- freestanding anatase (I41/amd) TiO2 (112) slab with 6 cation layers, 1 HCl adsorbed on each surface per 29 Å² cell: r²SCAN+rVV10 (remark: not checked against measurements) mean bond length of Cl bound to 1 cation (at the surface) 2.34 Å, mean Bader charge of Cl bound to 1 cation (at the surface) -0.61 e, mean bond length of O bound to 2 cations (at the surface) 1.82 Å, mean Bader charge of O bound to 2 cations (at the surface) -1.02 e, mean bond length of O bound to 3 cations (at the surface) 1.96 Å, mean Bader charge of O bound to 3 cations (at the surface) -1.15 e
- 4H-SiC(0001), with one H on each top Si atom, after adsorbing 8.1 H per nm², removal of one surface atom as SiH4(g), 0.98 nm² supercell: r²SCAN+rVV10 (remark: not checked against measurements; a rebuilt layer, which a real surface needn't reach; an upper bound; on the hexagonally stacked one of this polytype's two terraces) removal energy (at the easiest site found, with any ligands taken from the surface) 2.58 eV